DFT results

Compound  Symmetry  System  measured  Theory  Remark  Theoretical band gap [eV]
Bi2Rh intermetallic  C2/m  -  Bi2Rh (phase not stated): band gap = 0 eV (a metal, no gap)  HSEsol  -  0.00
ZrHfSe2Te2  P-3m1  biaxial ε∥ = +0.5%, (0001) plane  -  HSE12  -  0.00
Ag2Ba2SeTeF2  P4mm  (100) in-plane biaxial strain of +3%, no out-of-plane cell relaxation  -  hybrid DFT (HSE06)  -  1.93
TlTeH  P-1  -  -  B3LYP  doubtful: the step to a band edge, which was taken from another method's bands, may not hold here  0.64
WPt5 intermetallic  P2/m  -  -  HSEsol  -  0.00
Al2ZnSiN4  I-42m  -  -  DFT (r2SCAN)  -  3.83
In3Al2P2As3  R3m  on the lattice of In3Ga2P2As3  -  DFT (PBEsol)  -  0.56
GaSbSe4  P-42c  -  -  TPSSh  -  2.25
gamma-P3N5  Imm2  uniaxial [100] strain of -2%  P3N5 (amorphous): optical gap = 5.1 eV (film, approximate value)  DD-r2SCANH  -  4.85
NbMoAl10  P312  -  -  hybrid DFT (HSE06)  -  0.00
VSnO4  I41md  -  -  HSEsol  -  2.44
magnesium indium oxide MgIn2O4  R3m  -  -  LDA (VWN)  -  1.28